Q: What does LDA give for a parallel bilayer of WSe2 in AbA BcB stacking (sites lettered from the bottom, anions in capitals, in an applied vertical field D/ε0, positive upward, atoms held fixed) (remark: not checked against measurements)?
A: The out-of-plane electronic polarizability per unit area divided by ε_0 (slope of potential step vs. field) is 11.23 Å.

Task: estimate the HSE06 on r2SCAN+rVV10 geometries result for parallel-stacked bilayer WS2 in AbA BcB registry (site order bottom to top, uppercase = anion, E_ext = D/ε0 along +z (up), fixed ions) (remark: not checked against measurements).
Answer: out-of-plane electronic polarizability per unit area divided by ε_0 (slope of potential step vs. field) 10.07 Å